When V_O near the a-SiO₂/a-InGaZnO₄ interface (3.1 Å into the amorphous InGaZnO4 from interface 2, total charge 0, reaction: the O vacancy + H2 → 2 H on its cations) is calculated with HISS (remark: one path at one site in one model; an end point may not be fully relaxed; more than one step, with one saddle converged; the path dips below its end; not checked against measurements), the reverse barrier is 1.20 eV.
We ran r2SCAN+rVV10 on the etch step *Ti + *OH + HBr(g) → *Ti-Br + H2O(g) (HBr turning OH into H2O) on hydroxylated anatase TiO₂(001) surface with 4.7 terminal OH per square nanometre (in-plane supercell area: 1.28 nm2) (remark: not checked against measurements; a barrierless path may exist; a higher saddle may lie on the way; the saddle covers only a later part of the step; the saddle covers only part of the step) and found that its reverse barrier from the adsorbed products is 0.41 eV.